Calculations on Hf2ZrGeO8 (P2/m) with DFT-PBEsol yield a Zr-site bond length averaged over the 6 nearest neighbours of 2.087 Å.
Calculations on Sr$_{4}$GeSeTe$_{4}$ (#160) with optB88-vdW yield a computed E$_{g}$ of 1.0 eV.